Calculated properties

thermal Rh ALD on Rh(211) with [Rh(hfac)(CO)2] as precursor and H2 as co-reactant, doses: 10 Pa for 2 s then 100 Pa for 10 s, with 5 s purges, hfac: hexafluoroacetylacetonate by a mean-field microkinetic model on RPBE//rev-vdW-DF2 (worse than guessing on published processes) (remark: this model missed its lab check; every site acts as a step edge in the model; the precursor already loosens a ligand as it lands; the model has no sink for the precursor's carbon, so any that stays limits growth; self-limited growth) => net Rh growth per cycle (200 °C) 3.4 atoms/nm², net Rh growth per cycle (300 °C) 3.0 atoms/nm², net Rh growth per cycle (400 °C) 2.0 atoms/nm²